## HfZrMo₄ (F4̄3m)
r²SCAN results
electronic density of states near the Fermi level (within about 0.4 eV): 0.548 states/eV per atom
Γ-point frequency of the computational cell's topmost phonon branch: 327.5 cm-1

## SrLaIr (Cmcm)
PBEsol results
frequency of the lowest Γ-point optical mode (negative values denote imaginary frequencies): 26.64 cm-1

## YZn2Ge (P4/mmm), +0.8% biaxial strain in the (001) plane
r²SCAN results
remark: without LO-TO splitting
ω_max(Γ): 216 cm-1

## Li3H3N2 (Pm)
N12 results
remark: without LO-TO splitting
ω_max(Γ): 3485 cm-1